Computed values

compound; case; functional; remark; bond dissociation energy (BDE) at 0 K [eV]
gas-phase dissociation InMe2(Me-amd) → InMe2 + Me-amd; Me-amd: N,N'-dimethylacetamidinato; ωB97M-V//ωB97X-D3(BJ); not checked against measurements; 3.64
gas-phase dissociation Mo(CO)3(PMe3) → Mo(CO)2(PMe3) + CO; -; B2GP-PLYP-D3(BJ)//ωB97X-D3(BJ); not checked against measurements; 1.94
the gas-phase dissociation Co(CO)(NO) → Co(CO) + NO; -; PBE0-D3(BJ)//ωB97X-D3(BJ); not checked against measurements; 2.17
gas-phase dissociation SnH3Ph → SnH2Ph + H; -; r2SCAN-D4//ωB97X-D3(BJ); not checked against measurements; 3.04
the gas-phase dissociation SiFBr2I → SiFBrI + Br; -; ωB97M-V//ωB97X-D3(BJ); not checked against measurements; 3.85
gas-phase GaCl3(PH3) fragmentation yielding GaCl3 and PH3; -; PBE0-D3(BJ)//ωB97X-D3(BJ); not checked against measurements; 0.74
dissociation of WF6 into WF5 and F in the gas phase; -; PBE0-D3(BJ)//ωB97X-D3(BJ); not checked against measurements; 4.95
gas-phase PO2(OH) fragmentation yielding PO2 and OH; -; PBE0-D3(BJ)//ωB97X-D3(BJ); not checked against measurements; 4.42
gas-phase RuI(CO)2 fragmentation yielding RuI(CO) and CO; -; r2SCAN-D4//ωB97X-D3(BJ); "not checked against measurements; a ground state's spin is unsure"; 2.54
the gas-phase dissociation W(CO)5(CNMe) → W(CO)4(CNMe) + CO; CNMe: methyl isocyanide; ωB97M-V//ωB97X-D3(BJ); not checked against measurements; 1.88
the gas-phase dissociation NbF2Cl3 → NbF2Cl2 + Cl; -; B2GP-PLYP-D3(BJ)//ωB97X-D3(BJ); not checked against measurements; 3.31
gas-phase dissociation Hf(NMe2)(OH) → Hf(OH) + NMe2; -; B2GP-PLYP-D3(BJ)//ωB97X-D3(BJ); not checked against measurements; 4.04